Computed values

a mean-field microkinetic model on rev-vdW-DF2 (worse than guessing on published processes) gives Mo(C₆H₆)₂/SiH₄/H₂ thermal ALD of Mo₅Si₃ (dosed in that order) on Si-terminated Mo₅Si₃(110) (doses: 10 Pa for 2 s then 100 Pa for 10 s then 100 Pa for 10 s, with 5 s purges) (remark: this model missed its lab check; the model has no sink for the precursor's carbon, so any that stays limits growth; no growth of Mo5Si3, with solid SiC favoured; that may be false, as this functional puts deposition too far uphill; the lack of growth may be false, as a ligand can't leave in the model) a net GPC (Mo, 200 °C) of 0.00 atoms/nm², a net GPC (Si, 200 °C) of 0.00 atoms/nm², a net GPC (Mo, 400 °C) of 0.021 atoms/nm² and a net GPC (Si, 400 °C) of 0.043 atoms/nm². r²SCAN on HSE06 geometries predicts that a Ga–Al defect pair (GaGe–AlGe) in argutite (germania) (charge -1, spin 1/2, about Cs symmetry, nucleus: Al with 6 O at 1.84 to 1.98 Å, part of the defect, 1.98 Å from the atom with the most spin) has a quadrupole coupling constant CQ(²⁷Al) of -3.58 MHz and a spin density integrated over the atom's Voronoi cell of -0.007 electrons. HSE06 ΔSCF on r²SCAN+rVV10 geometries gives a surface Zn atom (bonded to 3 O, and to Cl of the adsorbate; 1.3 Å below the adsorbate-free surface's top heavy atom) beside the adsorbed product of the step O-H* + GaCl3 → O-GaCl2* + HCl on hydroxylated wurtzite ZnO(0001) with a bridging OH density of 5.6 × 10¹⁴ cm⁻² (surface concentration Γ = 0.92 nm⁻²) (remark: its lab check passed, but had no case like this; the slab has an unscreened polarization field; the slab's own field lowers the top's lines by roughly 0.2 eV against the substrate's; its calibration, in a metal, may not carry over; the product may have lower forms) a Zn 2p3/2 core ionization energy (relative to the vacuum level of the surface with no adsorbate, calibrated using one experimental peak) of 1024.78 eV. LAK on r²SCAN geometries gives an O atom (bonded to 3 In; 2.61 Å from the defect) at interstitial H (charge +1; as a hydroxyl; nearest metals In at 2.6 Å, In at 2.6 Å, In at 2.6 Å, In at 2.7 Å and In at 2.8 Å) in In₂O₃ in the amorphous state (remark: such values missed their lab check; a learned potential made the glass) a ¹⁷O quadrupolar coupling constant C_Q of 3.54 MHz. r2SCAN gives an O atom (bonded to 2 In, 1 Ga and 1 Zn; 3.17 Å from the defect) at interstitial H (charge -1; as H on metal; nearest metals Zn at 1.6 Å, In at 2.0 Å, In at 2.7 Å, Ga at 3.1 Å and In at 3.4 Å) in amorphous oxide with a metal composition of In:Ga:Zn = 3:1:1 (remark: such values missed their lab check; a learned potential made the glass; usually not the lowest form at this charge) a ¹⁷O quadrupolar coupling constant C_Q of 3.45 MHz and an EFG asymmetry parameter η of 0.81. PBEsol on r²SCAN geometries gives Ag incorporated on the Al sublattice (Ag_Al) in vanadium aluminum carbide (V₂AlC) (P6₃/mmc) (remark: not checked against measurements) a solution energy of Ag relative to bulk Ag and bulk Al of 1.16 eV. HSE06 predicts that a Li–N defect pair (Liᵢ–N_O) in alpha-quartz silica (N↑ − N↓ equivalent to 1 μB at q = +1 and 0 μB at q = 0) (remark: such values missed their lab check) has a relaxation energy in charge state +1, from the equilibrium geometry of charge state 0 of 1.32 eV, a Huang-Rhys parameter for charge state +1, from the relaxed geometry of charge state 0 of 24, an effective phonon energy ħΩ in charge state +1, along the +1/0 configuration coordinate of 47 meV, a relaxation energy in charge state 0, from the equilibrium geometry of charge state +1 of 1.39 eV, a Huang-Rhys parameter for charge state 0, from the relaxed geometry of charge state +1 of 23 and an effective phonon energy ħΩ in charge state 0, along the +1/0 configuration coordinate of 52 meV. RPBE-D3(0) on r²SCAN+rVV10 geometries gives one S atom on free-standing graphene with a single C vacancy whose 3 rim atoms are replaced by N (remark: r2SCAN+rVV10 missed the one such barrier measured; bonds of the sheet break open; partly strain, at r2SCAN+rVV10's lattice constant) an energy at the permeation saddle point (free-atom limit taken as zero) of 1.02 eV and a relative energy of the penetration transition state, pristine-sheet adatom reference of 1.63 eV. RPBE on rescaled r²SCAN geometries gives an excess boron atom in a-Ru₅₀Ta₅₀ (in one cell, at the most stable site, with nearby atoms Ru 2.08, Ru 2.14, Ru 2.18, Ta 2.31, Ru 2.50, Ta 2.59, Ta 2.61, Ta 2.67 Å away, without zero-point energy) (remark: not checked against measurements; a learned potential made the glass) a lowest-energy-site solution energy per atom vs. α-rhombohedral B of -1.24 eV. r2SCAN gives Cu at the Σ9 (114)[1-10] symmetric tilt grain boundary in fcc Ir (substituting for Ir 0.5 Å from the boundary plane, one solute atom per 1.25 nm²) (remark: this method missed its lab check) a solute binding energy relative to a substitutional site in bulk Ir, negative if bound of -0.46 eV. ωB97M-V//ωB97X-D3(BJ) predicts that the gas-phase reaction AlH₂(CH₃) + H₂ → AlH₃ + CH₄ (remark: this method missed its lab check on activation energies) has an activation enthalpy at 298 K relative to the separated reactants on the singlet surface of 110.4 kJ mol⁻¹. RPBE predicts that an adsorbed Pt monomer on compressively strained Mo(110) (1.5%, biaxial) (remark: not checked against measurements) has an activation energy for adatom hopping along the easiest direction of 0.508 eV.